compound, case, theory, remark, result
borophosphosilicate glass with three B and two P to 14 Si (modelled as Si28B6P4O75), "reaction Si-O + H2 → Si-H + H-O of one molecule with one Si-O bond, at one 1.62 Å bond picked as typical, with the attacked Si bonded to 4 O, and the leaving O to 2 Si at an angle of 143° to the bond, in the product", r2SCAN+rVV10, the glass is a bond-switching model, distance between the attacked Si and the leaving O 3.38 Å; distance of the molecule's attacking hydrogen atom from the attacked silicon atom 1.45 Å; internuclear distance r between the attacking and transferred H atoms of the molecule 2.39 Å; distance d(O–H) between the leaving and transferred atoms 0.97 Å
hybrid organosilica glass (SiCOH) with CH₂ substituted for one in four bridging oxygens (simulation cell Si₃₂C₁₆O₄₈H₃₂), "reaction Si-O + HF → Si-F + H-O of one molecule with one Si-O bond, one 1.62 Å bond taken as typical, in a 144° Si–O–Si linkage with 4 O on the attacked Si and 2 Si on the leaving-group O, once the product has formed", r2SCAN+rVV10, the glass is a bond-switching model, distance between the attacked Si and the leaving O 2.13 Å; Si–F distance (attacked atom to the molecule's F) 1.62 Å; internuclear distance r from the transferred H to the F of the attacking molecule 3.14 Å; distance d(O–H) between the leaving and transferred atoms 0.98 Å
reduced-density amorphous SiO₂, "reaction Si-O + H2O → Si-OH + H-O of one molecule with one Si-O bond, at one 1.63 Å bond picked for a low transition state and for a low product, with the attacked Si bonded to 4 O, and the leaving O to 2 Si at an angle of 160° to the bond, with the molecule beside it, before it reacts", r2SCAN+rVV10, the glass is a bond-switching model, distance between the attacked Si and the leaving O 1.66 Å; Si–O distance (attacked atom to the molecule's O) 2.16 Å; internuclear distance r from the transferred H to the O of the attacking molecule 0.97 Å; distance d(O–H) between the leaving and transferred atoms 3.40 Å
organosilicate glass (SiCOH) with two methyl groups to three Si (modelled as Si27C18O45H54), "reaction Si-O + H2O → Si-OH + H-O of one molecule with one Si-O bond, at one 1.63 Å bond picked as typical, with the attacked Si bonded to 3 O and 1 C, and the leaving O to 2 Si at an angle of 145° to the bond, in the product", r2SCAN+rVV10, the glass is a bond-switching model, distance between the attacked Si and the leaving O 3.02 Å; Si–O distance (attacked atom to the molecule's O) 1.63 Å; internuclear distance r from the transferred H to the O of the attacking molecule 2.90 Å; distance d(O–H) between the leaving and transferred atoms 0.97 Å
Al₂SiO₅ with an amorphous structure, "reaction Si-O + NH3 → Si-NH2 + H-O of one molecule with one Si-O bond, at one 1.6 Å bond picked for a low product, with the attacked Si bonded to 4 O, and the leaving O to 1 Si and 1 Al at an angle of 156° to the bond, in the product", r2SCAN+rVV10, a learned potential made the glass; other bonds change too, distance between the attacked Si and the leaving O 3.22 Å; Si–N distance (attacked atom to the molecule's N) 1.80 Å; internuclear distance r from the transferred H to the N of the attacking molecule 2.46 Å; distance d(O–H) between the leaving and transferred atoms 0.98 Å
amorphous SiOCN with 11% H (modelled as Si40O40N18C10H14), "reaction Si-O + H2 → Si-H + H-O of one molecule with one Si-O bond, at one 1.62 Å bond picked as typical, with the attacked Si bonded to 3 O and 1 N, and the leaving O to 2 Si at an angle of 120° to the bond, with the molecule beside it, before it reacts", r2SCAN+rVV10, the glass is a bond-switching model, distance between the attacked Si and the leaving O 1.62 Å; distance of the molecule's attacking hydrogen atom from the attacked silicon atom 4.14 Å; internuclear distance r between the attacking and transferred H atoms of the molecule 0.75 Å; distance d(O–H) between the leaving and transferred atoms 3.54 Å
fluorosilicate glass (SiOF) with 7% F (modelled as Si36F8O68), "reaction Si-O + H2 → Si-H + H-O of one molecule with one Si-O bond, at one 1.63 Å bond picked for a low product, with the attacked Si bonded to 4 O, and the leaving O to 2 Si at an angle of 123° to the bond, in the product", r2SCAN+rVV10, the glass is a bond-switching model, distance between the attacked Si and the leaving O 3.17 Å; distance of the molecule's attacking hydrogen atom from the attacked silicon atom 1.46 Å; internuclear distance r between the attacking and transferred H atoms of the molecule 3.05 Å; distance d(O–H) between the leaving and transferred atoms 0.97 Å
H-free amorphous silicon oxycarbide with 9 at.% C (Si₄₂C₁₀O₆₄ model), "reaction Si-O + H2O → Si-OH + H-O of one molecule with one Si-O bond, one 1.63 Å bond taken as typical, in a 134° Si–O–Si linkage with 4 O on the attacked Si and 2 Si on the leaving-group O, once the product has formed", r2SCAN+rVV10, the glass is a bond-switching model; the attacked bond doesn't fully break, distance between the attacked Si and the leaving O 2.06 Å; Si–O distance (attacked atom to the molecule's O) 1.66 Å; internuclear distance r from the transferred H to the O of the attacking molecule 2.44 Å; distance d(O–H) between the leaving and transferred atoms 0.98 Å
amorphous carbon-doped silicon oxide (SiCOH) with a methyl/Si molar ratio of unity (represented by Si₂₂C₂₂O₃₃H₆₆), "reaction Si-O + H2 → Si-H + H-O of one molecule with one Si-O bond, after reaction at a typical Si–O bond with length 1.63 Å and Si–O–Si angle 133°, attacked Si initially having 3 O and 1 C neighbors, leaving O having 2 Si", r2SCAN+rVV10, the glass is a bond-switching model, distance between the attacked Si and the leaving O 3.18 Å; distance of the molecule's attacking hydrogen atom from the attacked silicon atom 1.47 Å; internuclear distance r between the attacking and transferred H atoms of the molecule 2.85 Å; distance d(O–H) between the leaving and transferred atoms 0.97 Å
Si₂N₂O with an amorphous structure, "reaction Si-O + HF → Si-F + H-O of one molecule with one Si-O bond, in the pre-reaction complex at one 1.63 Å bond selected for its low-energy transition state, attacked Si coordinated to 3 O and 1 N, leaving O to 2 Si at 120° to that bond", r2SCAN+rVV10, a learned potential made the glass, distance between the attacked Si and the leaving O 1.63 Å; Si–F distance (attacked atom to the molecule's F) 3.26 Å; internuclear distance r from the transferred H to the F of the attacking molecule 0.95 Å; distance d(O–H) between the leaving and transferred atoms 2.85 Å
amorphous SiO2 with one OH group to six Si (modelled as Si36O75H6), "reaction Si-O + HCl → Si-Cl + H-O of one molecule with one Si-O bond, at one 1.6 Å bond picked as typical, with the attacked Si bonded to 4 O, and the leaving O to 2 Si at an angle of 150° to the bond, in the product", r2SCAN+rVV10, the glass is a bond-switching model, distance between the attacked Si and the leaving O 2.91 Å; Si–Cl distance (attacked atom to the molecule's Cl) 2.03 Å; internuclear distance r from the transferred H to the Cl of the attacking molecule 3.77 Å; distance d(O–H) between the leaving and transferred atoms 0.97 Å
Si₃₀B₈O₇₂ model of borosilicate glass with four B for every 15 Si, "reaction Si-O + H2O → Si-OH + H-O of one molecule with one Si-O bond, one 1.62 Å bond taken as typical, in a 136° Si–O–Si linkage with 4 O on the attacked Si and 2 Si on the leaving-group O, once the product has formed", r2SCAN+rVV10, the glass is a bond-switching model, distance between the attacked Si and the leaving O 2.61 Å; Si–O distance (attacked atom to the molecule's O) 1.63 Å; internuclear distance r from the transferred H to the O of the attacking molecule 3.41 Å; distance d(O–H) between the leaving and transferred atoms 0.96 Å